First-principles data

Crystal; Symmetry; System; Method; Remark; Result; measured
ZnInPO; Pmc2₁; -1.5% [100] uniaxial strain; v2-sregTM; -; electronic DOS in a window of about ±0.2 eV centered on the Fermi energy 0.065 states/eV per atom; -
tungsten monocarbide (WC); P4/nmm; -; MS2; -; "electronic DOS in a window of about ±0.2 eV centered on the Fermi energy 0.482 states/eV per atom; average Fermi velocity 7.138 10⁵ m/s"; -
Mo₄Ir₂PtAg intermetallic; Pmm2; (001) plane strained biaxially by +2.25%, remaining dimensions unchanged; r2SCAN; -; "electronic DOS in a window of about ±0.2 eV centered on the Fermi energy 0.577 states/eV per atom; E_strain 30.78 meV per atom; average in-plane normal stress (+ tensile, − compressive) 13.90 GPa"; -
Cr3Si-type V₃Ni; -; under biaxial strain of +1.2% in the (001) plane; r2SCAN; -; "electronic DOS in a window of about ±0.2 eV centered on the Fermi energy 1.391 states/eV per atom; average in-plane normal stress (+ tensile, − compressive) 5.111 GPa"; -
LaVGeN; P4/nmm; cell parameters taken from LaNiGeN; PBEsol; -; electronic DOS in a window of about ±0.2 eV centered on the Fermi energy 0.530 states/eV per atom; -
scandium ruthenium telluride (Sc₆RuTe₂); P6̄2m; -; r2SCAN; -; electronic DOS in a window of about ±0.2 eV centered on the Fermi energy 0.946 states/eV per atom; -
epsilon-tungsten semicarbide; -; uniaxial ε_[0001] = +1.6%, ε⊥ = 0; PBEsol; -; "electronic DOS in a window of about ±0.2 eV centered on the Fermi energy 0.594 states/eV per atom; E_strain 5.142 meV per atom; stress along the uniaxial loading direction (positive for tension) 8.319 GPa"; -
La2NiO4; I4/mmm; +3.6% shear strain between [100] and [001]; PBEsol; not the ground state; "electronic DOS in a window of about ±0.2 eV centered on the Fermi energy 0.262 states/eV per atom; spin polarisation of the electronic states near the Fermi level -57.79 %; maximum local spin moment 0.363 μB"; unstrained La2NiO4 (phase not stated): ordered moment = 1.68 μB (for Ni, neutron diffraction)
Ti₅MoRu₄ intermetallic; P4/mmm; [001]–[110] shear strain: +4.5%; HSE06; -; "electronic DOS in a window of about ±0.2 eV centered on the Fermi energy 0.367 states/eV per atom; E_strain 6.715 meV per atom; shearing stress 3.328 GPa"; -
BaSrMnSbO₆; F4̄3m; -; LDA; -; "electronic DOS in a window of about ±0.2 eV centered on the Fermi energy 0.155 states/eV per atom; spin polarisation of the electronic states near the Fermi level 99.63 %; maximum local spin moment 3.466 μB"; -
FeCo₄Pt intermetallic; P6/mmm; [0001]–[112̄0] shear strain: +1.5%; optB88-vdW; -; "electronic DOS in a window of about ±0.2 eV centered on the Fermi energy 0.854 states/eV per atom; spin polarisation of the electronic states near the Fermi level -68.36 %; maximum local spin moment 2.656 μB"; -
Nb2RuPt3Si4; P-4m2; at 15 GPa; LDA (VWN); -; electronic DOS in a window of about ±0.2 eV centered on the Fermi energy 0.524 states/eV per atom; -
Ti₃Fe₂Ag intermetallic; P4/mmm; -; OFR2; -; electronic DOS in a window of about ±0.2 eV centered on the Fermi energy 0.690 states/eV per atom; -
MgRh5P; P4/mmm; -; optB86b-vdW; -; electronic DOS in a window of about ±0.2 eV centered on the Fermi energy 0.809 states/eV per atom; -
MgY₂ intermetallic; I4/mmm; under biaxial strain of +0.75% in the (100) plane; mTASK; -; "electronic DOS in a window of about ±0.2 eV centered on the Fermi energy 0.822 states/eV per atom; average Fermi velocity 3.085 10⁵ m/s"; -
molybdenum palladium nickel germanide (MoPdNi₂Ge₂); P4mm; [110]–[001] shear strain: +1.8%; revTPSS; -; electronic DOS in a window of about ±0.2 eV centered on the Fermi energy 0.843 states/eV per atom; -
NbMoRuCo intermetallic; F4̄3m; -; MN15-L; -; "electronic DOS in a window of about ±0.2 eV centered on the Fermi energy 0.976 states/eV per atom; average Fermi velocity 3.013 10⁵ m/s; spin polarisation of the electronic states near the Fermi level -2.40 %; maximum local spin moment 2.238 μB"; -
MoRu₆ intermetallic; C2/m; (001) plane strained biaxially by -2.4%, remaining dimensions unchanged; PBEsol; -; "electronic DOS in a window of about ±0.2 eV centered on the Fermi energy 0.979 states/eV per atom; E_strain 41.98 meV per atom; average in-plane normal stress (+ tensile, − compressive) -21.03 GPa"; -
LaCoH5; Immm; at 4 GPa; TASK; -; electronic DOS in a window of about ±0.2 eV centered on the Fermi energy 0.083 states/eV per atom; -
Nb₄Ir₃Rh intermetallic; Pmmm; -; LDA; -; electronic DOS in a window of about ±0.2 eV centered on the Fermi energy 0.825 states/eV per atom; -
rock-salt mercuric selenide; Fm3̄m; at a pressure of 4.5 GPa; LDA; -; "electronic DOS in a window of about ±0.2 eV centered on the Fermi energy 0.507 states/eV per atom; average Fermi velocity 7.247 10⁵ m/s"; -
Ta₇Co intermetallic; Im3̄m; -; optB86b-vdW; -; electronic DOS in a window of about ±0.2 eV centered on the Fermi energy 1.107 states/eV per atom; -
VMn3Se6; R-3; +1.6% biaxial strain in the (0001) plane, other dimensions held; r2SCAN; -; "electronic DOS in a window of about ±0.2 eV centered on the Fermi energy 0.497 states/eV per atom; spin polarisation of the electronic states near the Fermi level 99.95 %; maximum local spin moment 4.193 μB; E_strain 4.186 meV per atom; average in-plane normal stress (+ tensile, − compressive) 1.983 GPa"; -
BaIr₂BAs; I4mm; -; MS-B86bl; -; electronic DOS in a window of about ±0.2 eV centered on the Fermi energy 0.277 states/eV per atom; -